DFT results

- ordered Sn₀.₂Si₀.₂Ge₀.₆ [C2/m]: DFT-r2SCAN mean distance from Si to its 4 nearest neighbours 2.423 Å, mean distance from Ge to its 4 nearest neighbours 2.510 Å
- SiSSe [P21/c]: r2SCAN+D3(BJ) mean distance from Si to its 4 nearest neighbours 2.207 Å
- Ba1 Ga2 In1 Si1 [Fmm2]: DFT-PBEsol mean distance from Si to its 4 nearest neighbours 2.608 Å
- Ge3 N4 O2 Si1 [P1]: DFT-r2SCAN mean distance from Si to its 4 nearest neighbours 1.706 Å
- SnSi3 [Cm]: DFT-r2SCAN mean distance from Si to its 4 nearest neighbours 2.448 Å
- Ge1 Ni1 Ru1 Si1 Sr1 [C222₁]: DFT-r2SCAN mean distance from Si to its 4 nearest neighbours 2.318 Å
- C3 Ge1 Si1 Sn5 [Cm]: DFT-r2SCAN mean distance from Si to its 4 nearest neighbours 2.546 Å, mean distance from C to its 4 nearest neighbours 2.232 Å
- Ge1 In2 O7 Si1 [P2₁]: DFT-HSE06 mean distance from Si to its 4 nearest neighbours 1.630 Å, mean distance from Ge to its 4 nearest neighbours 1.735 Å
- SnSi4 [C2/m]: DFT-r2SCAN mean distance from Si to its 4 nearest neighbours 2.426 Å
- GeSn2Si [Cm]: DFT-r2SCAN mean distance from Si to its 4 nearest neighbours 2.594 Å, mean distance from Sn to its 4 nearest neighbours 2.694 Å
- ordered Sn₀.₂Si₀.₇Ge₀.₁ [Cm]: DFT-r2SCAN mean distance from Si to its 4 nearest neighbours 2.439 Å, mean distance from Ge to its 4 nearest neighbours 2.426 Å
- Se3 Si1 Sn1 [P2₁/c]: r2SCAN+rVV10 mean distance from Si to its 4 nearest neighbours 2.286 Å
- ordered Sn₀.₂₅Si₀.₅Ge₀.₂₅ [Cm]: DFT-r2SCAN mean distance from Si to its 4 nearest neighbours 2.465 Å, mean distance from Ge to its 4 nearest neighbours 2.493 Å
- Ge1 Pb1 Si2 [Cm]: DFT-r2SCAN mean distance from Si to its 4 nearest neighbours 2.482 Å, mean distance from Ge to its 4 nearest neighbours 2.536 Å
- ordered Sn₀.₄Si₀.₃Ge₀.₃ [Cm]: DFT-r2SCAN mean distance from Si to its 4 nearest neighbours 2.507 Å, mean distance from Ge to its 4 nearest neighbours 2.523 Å
- Ge1 O7 Sc2 Si1 [Cm]: DFT-r2SCAN mean distance from Si to its 4 nearest neighbours 1.633 Å, mean distance from Ge to its 4 nearest neighbours 1.741 Å
- ordered PbSi₀.₅Ge₂.₅ [Cm]: DFT-r2SCAN mean distance from Si to its 4 nearest neighbours 2.493 Å, mean distance from Ge to its 4 nearest neighbours 2.561 Å
- Al2 Ge1 Si1 Te6 [Cm]: r2SCAN+rVV10 mean distance from Si to its 4 nearest neighbours 2.466 Å, mean distance from Ge to its 4 nearest neighbours 2.519 Å